Calculated properties

Calculations on a neutral Ti monovacancy (VTi) (site 2 of 3) in Ba2O9SrTi3 [P4mm] (30-atom simulation cell) with DFT-PBE (remark: doubtful: the moment doesn't fit the electron count, so bands are partly filled on this k-mesh) yield a net spin magnetisation per cell of 0.648 Bohr magnetons and a maximum local spin moment of 0.110 Bohr magnetons.